RPBE run on B3 aluminum antimonide, (110)-oriented surface, t_film = 13.1 Å finished: computed VBM–CBM gap = 0.65 eV [experiment: bulk AlSb (F-43m): band gap = 1.63 eV (300 K)]
DFT-PBE run on CoAgAs4 (P21/c), (010) surface, 6.0 Å film finished: avg. NN distance r_NN = 2.331 Å, slab thickness between the outermost nuclei = 3.994 Å, shortest interatomic distance = 2.299 Å
r²SCAN+D3(BJ) run on monoclinic Na6ZnGe2 (#12), (010)-oriented surface, t_film = 10.4 Å (remark: doubtful: it includes the strain energy of another functional's geometry) finished: surface energy = 0.58 J m⁻²
DFT (LDA) run on hexagonal Zr3C2N (#182), (10-10)-oriented surface, t_film = 9.7 Å finished: vacuum work function = 3.49 eV
DFT-PBEsol run on trigonal YScAlN3 (#156), (11-20)-oriented surface, t_film = 9.5 Å finished: electron affinity (EA) = 2.30 eV
LAK run on VSiC2 (P3m1) finished: electronic DOS in a window of about ±0.4 eV centered on the Fermi energy = 0.349 states/eV per atom
PBE+U run on rutile VO2 (P42/mnm), (100) surface, 9.2 Å film (remark: doubtful: it includes the strain energy of another functional's geometry) finished: surface energy = 0.33 J m⁻²
revPBE run on HfS2 (hafnium disulfide), 2D sheet finished: IP = 6.34 eV